First-principles data

| formula | symmetry | method | remark | magnetic moment [μB per atom] |
|---|---|---|---|---|
| NbNi2As3 | #12 | r2SCAN+rVV10 | - | 0.00 |
| Ni3VO5 | #2 | r2SCAN+U | - | 0.11 |
| Sc4Mg3Ag3 | #25 | r²SCAN | the magnetic order is undecided | 0.00 |
| Na4SiTe4 | #215 | SCAN | - | 0.00 |
| NiPd5Hg4 | P4/m | r²SCAN | the magnetic order is undecided | 0.10 |
| SrMg2O3 | #11 | r²SCAN | - | 0.00 |
| Be2CON2 | #166 | r2SCAN+rVV10 | - | 0.00 |
| Sc4CS4 | #12 | r²SCAN | - | 0.00 |
| InAl3O6 | #15 | HSE06 | - | 0.00 |
| NiAs-type TiAs | P63/mmc | r²SCAN | - | 0.00 |
| WFeSi2 | #129 | r²SCAN | - | 0.60 |
| ScSnSbS5 | P21/m | r2SCAN+rVV10 | - | 0.00 |
| Ba2TiSiP4 | #5 | r²SCAN | - | 0.00 |
| ZrFe4Si2 | #58 | r²SCAN | - | 1.33 |
| Sr2SbF | #129 | r²SCAN | - | 0.00 |
| Ti3SiO8 | #113 | r2SCAN+U | - | 0.00 |
| Ta2N3 | #115 | r²SCAN | - | 0.00 |
| Ti2AuZnSb3 | P21/m | r2SCAN+rVV10 | - | 0.00 |
| Bi2FeTe5 | #1 | r2SCAN+rVV10 | - | 0.00 |
| BaCdO2 | #123 | r²SCAN | - | 0.00 |
| TlInSiF6 | #225 | r2SCAN+rVV10 | - | 0.00 |
| Hf(CO3)2 | P63/mmc | r2SCAN+rVV10 | - | 0.00 |
| CaBi2ZrS6 | P21/m | r²SCAN | - | 0.00 |
| LiAgVO4 | #74 | r²SCAN | the magnetic order is undecided | 0.14 |